Compound	Symmetry	System	Functional	Volume [Å³/atom]
RuOCl2	Immm	at 2 GPa	rVV10	17.7